DFT results

formula, symmetry, system, method, result
ThSbTe, "Immm, #71", "wavelength: 633, thickness: 10", "PBE, for the best-conducting or the mean polarisation", energy of the lowest plasmon for the best-conducting or the mean polarisation 1.48 eV
YRhH3, "Pm-3m, #221", -, DFT (PBEsol), logarithmic mean energy of the phonons that couple 22.5 meV; London penetration depth without defects 42 nm; coherence length without defects 296 nm; spread of the superconducting gap over the Fermi surface 20 %; product of λ and the phonons' mean square energy 1430 meV²
TiRhGa, F-43m, -, DFT (r2SCAN), computed band gap 0.00 eV
Cs3AuTe2, R-3c, -, DFT (r2SCAN), net moment 0.00 μB per atom
HfTiN, "Cmmm, #65", -, DFT (PBE), density 9.52 g/cm³; energy above competing phases 7 meV/atom; cohesive energy 6.91 eV/atom; states at Fermi level 0.46 per eV per atom
YPtBi, F-43m, -, rev-vdW-DF2, energy of formation -1.04 eV per atom
RbGaSe2, I4/mcm, -, DFT (r2SCAN), net moment 0.00 μB per atom
SrRh4Zn6, "P-6m2, #187", -, DFT (PBEsol), computed band gap 0.00 eV
Cu2FeGaS4, I-4, -, r2SCAN+rVV10, density-of-states mass of the electrons 3.05 mₑ; electron mass in the lightest direction 1.52 mₑ; electron mass in the heaviest direction 4.33 mₑ; electrons' distance to the next band at their edge 0.50 eV; density-of-states mass of the holes 1.61 mₑ; hole mass in the lightest direction 1.08 mₑ
BaZnO2, P3121, -, DFT (r2SCAN), density 5.80 g/cm³; cohesive energy 4.56 eV/atom
Sr(SCN)2, C2/c, -, DFT (r2SCAN), "electronic permittivity 3.25; lowest optical vibration at Γ 71 cm⁻¹; highest vibration at Γ, with the longitudinal shift 2144 cm⁻¹"
A15 Zr3Sn, -, -, DFT (PBEsol), resistivity at 300 K 85.2 μΩ cm